| formula | symmetry | case | method | volume [Å³/atom] |
|---|---|---|---|---|
| Be4HgPo4Te | I-4 | - | DFT-r2SCAN | 27 |
| Pb2ZrO6 | P21/c | - | DFT-r2SCAN | 14 |
| SnGe8As | R-3m | - | r2SCAN+rVV10 | 24 |
| Li2SeBr6 | P42/mnm | - | HSEsol | 26 |
| CaLaZn(PO4)F4 | C2 | - | DFT-r2SCAN | 13 |
| AgInSeS | I212121 | - | r2SCAN+rVV10 | 26 |
| Sc3Te4 | I-43m | - | DFT-r2SCAN | 29 |
| LiLu32O45N | P1 | no spin | DFT-r2SCAN | 14 |